Computed values

ordered CdSe0.5Te0.5 in P4/nmm, +3% uniaxial strain along [100], other dimensions held by GGA-PBEsol → density of states within about 0.2 eV of the Fermi level 0.359 states/eV per atom, energy relative to the unstrained cell 5.680 meV/atom, uniaxial stress, positive in tension 2.475 GPa